Relaxed structures from a DFT study of Ta(cyclo[CCHCHCHCH]) adsorbed on Si-terminated TaSi2(10-12) precovered with 11.8 Si per nm²

They can include metastable forms and reference structures, such as a clean host or a free molecule. Learned potentials proposed many of the starting structures, and made any amorphous part.

A slab (C5H4Si78Ta28), relaxed in rev-vdW-DF2 with the first 45 atoms held:
115
Lattice="14.3049 0 0 -4.6427 10.6756 0 0 0 25" pbc="T T F"
Si 10.787 1.638 6
Si 6.519 2.264 6.038
Si -0.298 5.197 6
Si 9.74 5.822 6.038
Si 2.923 8.755 6
Si -1.344 9.381 6.038
Si 13.721 0.529 6.488
Si 2.636 4.087 6.488
Si 5.857 7.646 6.488
Ta 8.317 0.564 6.88
Si 4.068 1.101 6.86
Ta 11.538 4.123 6.88
Si 7.289 4.66 6.86
Ta 0.454 7.681 6.88
Si 10.509 8.218 6.86
Ta 0.257 3.004 7.31
Ta 3.478 6.563 7.31
Ta 6.698 10.121 7.31
Ta 1.67 0.107 7.74
Ta 4.891 3.665 7.74
Ta 8.112 7.224 7.74
Si 9.069 3.049 7.759
Si -2.015 6.607 7.759
Si 1.205 10.166 7.759
Si 12.182 1.921 8.132
Si 1.098 5.48 8.132
Si 4.319 9.038 8.132
Si 6.761 2.045 8.581
Si 2.493 2.671 8.62
Si 9.981 5.604 8.581
Si 5.714 6.229 8.62
Si -1.103 9.162 8.581
Si 8.935 9.788 8.62
Si 9.695 0.936 9.069
Si -1.389 4.494 9.069
Si 1.831 8.053 9.069
Si 0.042 1.508 9.442
Si 3.263 5.067 9.442
Si 6.483 8.625 9.442
Ta 4.291 0.971 9.461
Ta 7.512 4.53 9.461
Ta 10.733 8.088 9.461
Ta 10.536 3.411 9.891
Ta -0.548 6.97 9.891
Ta 2.672 10.528 9.891
Si 5.041 3.466 10.304
Ta 0.863 4.089 10.35
Si 8.25 6.998 10.295
Ta 4.08 7.636 10.319
Si -2.833 10.563 10.283
Ta 11.931 0.522 10.357
Si 8.168 2.288 10.725
Si 11.405 5.856 10.671
Si 0.302 9.414 10.683
Si 5.968 6.027 11.134
Si 2.745 2.488 11.162
Si 12.788 3.104 11.19
Si 9.19 9.594 11.166
Si 4.914 10.124 11.153
Si 1.688 6.647 11.284
Si 5.658 1.364 11.643
Si 8.907 4.852 11.62
Si -2.149 8.44 11.645
Ta 0.311 1.4 12.036
Ta 3.544 4.955 12.048
Si 10.337 1.97 12.132
Si -0.709 5.507 12.133
Ta 6.793 8.489 12.087
Si 2.444 9.029 12.086
Ta 9.764 7.333 12.331
Ta 3.21 0.238 12.372
Ta 6.49 3.817 12.406
Ta 11.104 4.509 12.883
Si 4.186 7.384 12.928
Ta 0.055 8.057 12.944
Si 12.134 0.397 12.971
Ta 7.814 0.903 12.97
Si 1.144 3.89 13.005
Si 4.177 2.65 13.254
Si 7.452 6.124 13.274
Si -3.655 9.745 13.265
Si 5.142 10.101 13.573
Si 0.834 10.461 13.579
Si 13.058 2.822 13.668
Si 8.939 3.232 13.732
Si -2.342 6.867 13.664
Si 1.88 1.664 14.224
Si 5.173 5.159 14.312
Si 8.791 8.47 14.402
Si 6.004 7.556 14.531
Si 2.332 7.93 14.455
Si 0.24 5.968 14.56
Si 13.89 0.595 14.706
Si 2.565 5.524 14.668
Si 9.362 6.13 14.7
Si -1.31 9.914 14.818
Si 6.919 3.089 14.907
Si -1.689 4.548 15.188
Ta 6.919 9.877 15.256
Si 3.411 9.959 15.358
Si 6.417 0.888 15.502
Si 3.638 2.612 15.581
Si 10.266 4.196 15.639
Si -1.276 7.678 15.572
H 9.951 1.673 16.169
Si 3.973 4.809 16.431
C 4.906 10.16 16.515
Si 4.334 0.565 16.611
C 10.284 0.722 16.581
C 5.697 9.185 17.216
C 11.499 0.502 17.284
H 5.42 8.147 17.388
H 12.251 1.256 17.507
C 6.898 9.805 17.669
H 7.694 9.321 18.23

A slab (C5H4Si78Ta28), relaxed in rev-vdW-DF2 with the first 45 atoms held:
115
Lattice="14.3049 0 0 -4.6427 10.6756 0 0 0 25" pbc="T T F"
Si 10.787 1.638 6
Si 6.519 2.264 6.038
Si -0.298 5.197 6
Si 9.74 5.822 6.038
Si 2.923 8.755 6
Si -1.344 9.381 6.038
Si 13.721 0.529 6.488
Si 2.636 4.087 6.488
Si 5.857 7.646 6.488
Ta 8.317 0.564 6.88
Si 4.068 1.101 6.86
Ta 11.538 4.123 6.88
Si 7.289 4.66 6.86
Ta 0.454 7.681 6.88
Si 10.509 8.218 6.86
Ta 0.257 3.004 7.31
Ta 3.478 6.563 7.31
Ta 6.698 10.121 7.31
Ta 1.67 0.107 7.74
Ta 4.891 3.665 7.74
Ta 8.112 7.224 7.74
Si 9.069 3.049 7.759
Si -2.015 6.607 7.759
Si 1.205 10.166 7.759
Si 12.182 1.921 8.132
Si 1.098 5.48 8.132
Si 4.319 9.038 8.132
Si 6.761 2.045 8.581
Si 2.493 2.671 8.62
Si 9.981 5.604 8.581
Si 5.714 6.229 8.62
Si -1.103 9.162 8.581
Si 8.935 9.788 8.62
Si 9.695 0.936 9.069
Si -1.389 4.494 9.069
Si 1.831 8.053 9.069
Si 0.042 1.508 9.442
Si 3.263 5.067 9.442
Si 6.483 8.625 9.442
Ta 4.291 0.971 9.461
Ta 7.512 4.53 9.461
Ta 10.733 8.088 9.461
Ta 10.536 3.411 9.891
Ta -0.548 6.97 9.891
Ta 2.672 10.528 9.891
Si 5.051 3.466 10.302
Si 8.261 7.007 10.305
Ta 4.081 7.64 10.341
Si -2.824 10.559 10.281
Ta 11.941 0.512 10.352
Ta 0.857 4.08 10.354
Si 8.193 2.292 10.705
Si 11.375 5.866 10.678
Si 0.299 9.407 10.707
Si 2.76 2.486 11.148
Si 9.19 9.598 11.147
Si 12.778 3.099 11.201
Si 5.981 6.025 11.155
Si 4.904 10.145 11.168
Si 1.699 6.641 11.275
Si 5.676 1.345 11.645
Si 8.895 4.894 11.651
Si -2.172 8.436 11.662
Ta 0.317 1.417 12.01
Ta 3.565 4.961 12.036
Si 10.383 1.917 12.092
Si -0.734 5.466 12.093
Ta 6.776 8.501 12.102
Si 2.452 9.007 12.096
Ta 3.232 0.239 12.359
Ta 6.525 3.797 12.408
Ta 9.72 7.38 12.405
Ta 7.855 0.868 12.898
Ta 11.103 4.473 12.87
Si 1.266 3.838 12.982
Si 4.274 7.393 12.963
Ta 0.044 8.018 12.958
Si 12.234 0.317 13.061
Si 4.187 2.648 13.216
Si -3.649 9.798 13.234
Si 7.445 6.155 13.368
Si 12.853 2.568 13.64
Si 8.946 3.168 13.628
Si 5.316 10.27 13.621
Si 0.86 10.444 13.618
Si -2.4 6.849 13.665
Si 8.29 8.837 14.228
Si 1.757 1.617 14.279
Si 5.166 5.154 14.25
Si 0.182 5.668 14.416
Si 2.343 7.97 14.435
Si 2.559 5.594 14.651
Si 6.008 7.633 14.731
Si -1.415 9.748 14.717
Si 6.924 2.956 14.831
Si 9.463 6.157 14.824
Si -1.735 4.261 15.204
Si 14.065 0.389 15.375
Si 6.796 0.717 15.422
Si 3.786 9.713 15.397
Si 3.652 2.561 15.5
Si -1.105 7.547 15.542
Ta 10.484 8.436 15.517
Si 10.142 4.034 15.563
Si 4.572 0.434 16.238
Si 3.995 4.769 16.369
H 7.849 8.885 17.048
C 9.772 10.07 16.964
C 8.92 8.931 17.234
C -3.221 9.691 17.435
H -2.333 10.323 17.424
C 9.702 7.878 17.779
C -3.267 8.353 17.911
H 9.34 6.899 18.084
H -2.43 7.79 18.318

A slab (C5H4Si78Ta28), relaxed in rev-vdW-DF2 with the first 45 atoms held:
115
Lattice="14.3049 0 0 -4.6427 10.6756 0 0 0 25" pbc="T T F"
Si 10.787 1.638 6
Si 6.519 2.264 6.038
Si -0.298 5.197 6
Si 9.74 5.822 6.038
Si 2.923 8.755 6
Si -1.344 9.381 6.038
Si 13.721 0.529 6.488
Si 2.636 4.087 6.488
Si 5.857 7.646 6.488
Ta 8.317 0.564 6.88
Si 4.068 1.101 6.86
Ta 11.538 4.123 6.88
Si 7.289 4.66 6.86
Ta 0.454 7.681 6.88
Si 10.509 8.218 6.86
Ta 0.257 3.004 7.31
Ta 3.478 6.563 7.31
Ta 6.698 10.121 7.31
Ta 1.67 0.107 7.74
Ta 4.891 3.665 7.74
Ta 8.112 7.224 7.74
Si 9.069 3.049 7.759
Si -2.015 6.607 7.759
Si 1.205 10.166 7.759
Si 12.182 1.921 8.132
Si 1.098 5.48 8.132
Si 4.319 9.038 8.132
Si 6.761 2.045 8.581
Si 2.493 2.671 8.62
Si 9.981 5.604 8.581
Si 5.714 6.229 8.62
Si -1.103 9.162 8.581
Si 8.935 9.788 8.62
Si 9.695 0.936 9.069
Si -1.389 4.494 9.069
Si 1.831 8.053 9.069
Si 0.042 1.508 9.442
Si 3.263 5.067 9.442
Si 6.483 8.625 9.442
Ta 4.291 0.971 9.461
Ta 7.512 4.53 9.461
Ta 10.733 8.088 9.461
Ta 10.536 3.411 9.891
Ta -0.548 6.97 9.891
Ta 2.672 10.528 9.891
Si 5.043 3.457 10.286
Si 8.276 7.019 10.31
Ta 4.082 7.651 10.334
Si -2.843 10.565 10.287
Ta 11.935 0.518 10.368
Ta 0.856 4.093 10.383
Si 8.173 2.292 10.737
Si 11.396 5.854 10.704
Si 0.317 9.423 10.662
Si 2.747 2.482 11.137
Si 5.973 6.03 11.115
Si 1.692 6.637 11.24
Si 9.2 9.601 11.172
Si 4.896 10.206 11.234
Si 12.781 3.08 11.271
Si 5.693 1.339 11.617
Si -2.169 8.44 11.608
Si 8.917 4.867 11.652
Ta 3.574 4.951 12.011
Ta 0.347 1.392 12.076
Si 10.289 1.933 12.082
Ta 6.744 8.518 12.069
Si 2.449 9.039 12.051
Si -0.73 5.515 12.168
Ta 3.266 0.238 12.328
Ta 6.508 3.803 12.369
Ta 9.683 7.371 12.446
Ta 11.116 4.489 12.938
Si 4.289 7.369 12.912
Ta 0.035 8.073 12.871
Ta 7.85 0.864 12.971
Si 1.256 3.884 13.009
Si 12.134 0.271 13.053
Si 4.216 2.643 13.201
Si 7.349 6.21 13.245
Si -3.599 9.721 13.29
Si -2.387 6.922 13.645
Si 0.869 10.422 13.589
Si 12.897 2.529 13.828
Si 5.254 10.133 13.783
Si 8.734 3.514 13.854
Si 2.037 1.689 14.221
Si 5.163 5.246 14.2
Si 2.278 7.789 14.251
Si 8.355 8.841 14.297
Si 2.556 5.337 14.578
Si 9.349 5.829 14.616
Si 0.341 6.169 14.565
Ta 10.505 1.842 14.693
Si 5.995 7.729 14.697
Si -0.137 0.492 14.772
Si 6.494 2.865 14.756
Si -1.333 9.896 14.766
Si -1.273 4.567 14.872
Si 3.538 9.531 15.296
Si 6.675 0.644 15.47
Si 3.864 2.618 15.585
Si -1.309 7.683 15.562
Si 11.019 4.869 15.909
Si 4.045 4.876 16.352
Si 4.504 0.479 16.482
C 10.678 3.184 16.63
C 11.741 2.208 16.716
H 12.804 2.43 16.707
C 9.451 2.459 16.803
H 8.459 2.902 16.846
C 11.171 0.922 16.878
C 9.761 1.087 16.965
H 7.071 10.66 16.98
H 9.056 0.293 17.192

A slab (C5H4Si78Ta28), relaxed in rev-vdW-DF2 with the first 45 atoms held:
115
Lattice="14.3049 0 0 -4.6427 10.6756 0 0 0 25" pbc="T T F"
Si 10.787 1.638 6
Si 6.519 2.264 6.038
Si -0.298 5.197 6
Si 9.74 5.822 6.038
Si 2.923 8.755 6
Si -1.344 9.381 6.038
Si 13.721 0.529 6.488
Si 2.636 4.087 6.488
Si 5.857 7.646 6.488
Ta 8.317 0.564 6.88
Si 4.068 1.101 6.86
Ta 11.538 4.123 6.88
Si 7.289 4.66 6.86
Ta 0.454 7.681 6.88
Si 10.509 8.218 6.86
Ta 0.257 3.004 7.31
Ta 3.478 6.563 7.31
Ta 6.698 10.121 7.31
Ta 1.67 0.107 7.74
Ta 4.891 3.665 7.74
Ta 8.112 7.224 7.74
Si 9.069 3.049 7.759
Si -2.015 6.607 7.759
Si 1.205 10.166 7.759
Si 12.182 1.921 8.132
Si 1.098 5.48 8.132
Si 4.319 9.038 8.132
Si 6.761 2.045 8.581
Si 2.493 2.671 8.62
Si 9.981 5.604 8.581
Si 5.714 6.229 8.62
Si -1.103 9.162 8.581
Si 8.935 9.788 8.62
Si 9.695 0.936 9.069
Si -1.389 4.494 9.069
Si 1.831 8.053 9.069
Si 0.042 1.508 9.442
Si 3.263 5.067 9.442
Si 6.483 8.625 9.442
Ta 4.291 0.971 9.461
Ta 7.512 4.53 9.461
Ta 10.733 8.088 9.461
Ta 10.536 3.411 9.891
Ta -0.548 6.97 9.891
Ta 2.672 10.528 9.891
Si 5.053 3.464 10.296
Ta 0.859 4.079 10.349
Si 8.246 7.011 10.294
Ta 4.076 7.642 10.343
Si -2.841 10.556 10.274
Ta 11.945 0.512 10.388
Si 8.192 2.295 10.701
Si 11.371 5.867 10.679
Si 0.307 9.407 10.715
Si 2.768 2.49 11.124
Si 5.975 6.019 11.141
Si 9.184 9.59 11.149
Si 12.788 3.101 11.198
Si 4.894 10.16 11.175
Si 1.691 6.635 11.289
Si 5.676 1.351 11.63
Si 8.899 4.893 11.635
Si -2.118 8.414 11.655
Ta 3.568 4.955 12.027
Ta 0.321 1.406 12.063
Si 10.37 1.923 12.109
Si -0.74 5.474 12.1
Ta 6.744 8.496 12.083
Si 2.463 9.021 12.114
Ta 3.239 0.256 12.321
Ta 6.524 3.8 12.39
Ta 9.708 7.378 12.381
Ta 7.835 0.89 12.908
Ta 11.102 4.492 12.879
Si 1.269 3.848 12.963
Si 4.281 7.377 12.953
Ta 0.076 7.99 13.029
Si 12.165 0.283 13.134
Si 4.189 2.647 13.227
Si -3.622 9.745 13.167
Si 7.407 6.157 13.328
Si 12.849 2.616 13.645
Si 8.925 3.201 13.595
Si 5.268 10.241 13.644
Si 0.844 10.459 13.58
Si -2.452 6.874 13.7
Si 1.896 1.705 14.215
Si 5.175 5.11 14.259
Si 8.171 8.686 14.273
Si 0.198 5.536 14.392
Si 2.421 8.043 14.448
Si 2.578 5.665 14.588
Si 9.44 6.165 14.743
Si 5.95 7.587 14.754
Si -1.486 10.144 14.754
Si 14.084 0.368 14.88
Si 6.947 3.048 14.883
Si -1.745 4.269 15.237
Si 6.716 0.779 15.393
Si -1.174 7.921 15.389
Si 10.091 4.043 15.543
Ta 10.424 8.456 15.46
Si 3.763 9.815 15.463
Si 3.696 2.661 15.558
Si 3.996 4.878 16.374
Si 4.562 0.59 16.452
C -2.204 7.994 16.996
H 11.197 5.941 17.11
C 11.088 7.011 17.266
C -2.784 9.268 17.399
H -2.268 10.225 17.408
C 9.915 7.659 17.741
C 10.188 9.051 17.829
H 8.98 7.169 18.007
H 9.502 9.818 18.182

A slab (C5H4Si78Ta28), relaxed in rev-vdW-DF2 with the first 45 atoms held:
115
Lattice="14.3049 0 0 -4.6427 10.6756 0 0 0 25" pbc="T T F"
Si 10.787 1.638 6
Si 6.519 2.264 6.038
Si -0.298 5.197 6
Si 9.74 5.822 6.038
Si 2.923 8.755 6
Si -1.344 9.381 6.038
Si 13.721 0.529 6.488
Si 2.636 4.087 6.488
Si 5.857 7.646 6.488
Ta 8.317 0.564 6.88
Si 4.068 1.101 6.86
Ta 11.538 4.123 6.88
Si 7.289 4.66 6.86
Ta 0.454 7.681 6.88
Si 10.509 8.218 6.86
Ta 0.257 3.004 7.31
Ta 3.478 6.563 7.31
Ta 6.698 10.121 7.31
Ta 1.67 0.107 7.74
Ta 4.891 3.665 7.74
Ta 8.112 7.224 7.74
Si 9.069 3.049 7.759
Si -2.015 6.607 7.759
Si 1.205 10.166 7.759
Si 12.182 1.921 8.132
Si 1.098 5.48 8.132
Si 4.319 9.038 8.132
Si 6.761 2.045 8.581
Si 2.493 2.671 8.62
Si 9.981 5.604 8.581
Si 5.714 6.229 8.62
Si -1.103 9.162 8.581
Si 8.935 9.788 8.62
Si 9.695 0.936 9.069
Si -1.389 4.494 9.069
Si 1.831 8.053 9.069
Si 0.042 1.508 9.442
Si 3.263 5.067 9.442
Si 6.483 8.625 9.442
Ta 4.291 0.971 9.461
Ta 7.512 4.53 9.461
Ta 10.733 8.088 9.461
Ta 10.536 3.411 9.891
Ta -0.548 6.97 9.891
Ta 2.672 10.528 9.891
Ta 11.94 0.514 10.344
Si 5.036 3.463 10.31
Si 8.231 7.014 10.284
Ta 4.082 7.638 10.334
Si -2.844 10.568 10.279
Ta 0.858 4.096 10.4
Si 8.174 2.297 10.689
Si 11.401 5.847 10.695
Si 0.325 9.416 10.658
Si 5.966 6.006 11.12
Si 9.187 9.592 11.125
Si 2.738 2.473 11.199
Si 12.806 3.099 11.206
Si 4.891 10.144 11.18
Si 1.691 6.661 11.282
Si 5.684 1.374 11.636
Si 8.907 4.905 11.613
Si -2.146 8.402 11.612
Ta 3.548 4.962 12.026
Ta 0.288 1.366 12.098
Si 10.349 1.905 12.093
Ta 6.743 8.499 12.081
Si 2.465 9.035 12.081
Si -0.702 5.53 12.158
Ta 3.296 0.176 12.295
Ta 9.699 7.362 12.349
Ta 6.497 3.808 12.415
Ta 7.871 0.921 12.921
Si 4.25 7.382 12.944
Ta 0.044 8.131 12.934
Si 12.077 0.282 12.984
Ta 11.113 4.521 12.963
Si 1.275 3.896 13.099
Si -3.665 9.648 13.171
Si 4.14 2.649 13.27
Si 7.339 6.184 13.262
Si 8.898 3.284 13.494
Si 12.772 2.582 13.62
Si 0.924 10.523 13.568
Si -2.455 6.987 13.71
Si 5.255 10.174 13.666
Si 2.108 1.104 14.242
Si 5.173 5.137 14.261
Si 8.367 8.614 14.334
Si 2.39 8.122 14.422
Si 0.289 6.103 14.525
Si 13.888 0.235 14.645
Si 2.598 5.691 14.559
Si 9.233 6.306 14.736
Si 5.974 7.671 14.737
Si -1.041 9.907 14.898
Si 7.097 3.186 14.958
Si -1.502 4.645 14.962
Ta 0.407 2.536 15.316
Si 6.726 0.932 15.426
Si 3.724 9.887 15.509
Si 3.439 2.755 15.553
Si 9.787 4.16 15.594
Si -1.268 7.691 15.599
Si 3.995 4.95 16.355
Si 4.566 0.773 16.488
C -1.035 3.842 16.59
H 12.004 1.979 16.673
C 12.946 2.472 16.908
C 0.29 4.07 17.119
H 0.849 5.003 17.065
C -0.26 1.887 17.604
C 0.754 2.87 17.731
H -0.208 0.868 17.978
H 1.711 2.739 18.231
